Crystal & Symmetry & System & Functional & Magnetization M [μB per atom] \\
\hline
Ir3Co4 & R-3m & (11-20) surface, 5.2 Å film & DFT-PBEsol & 1.06 \\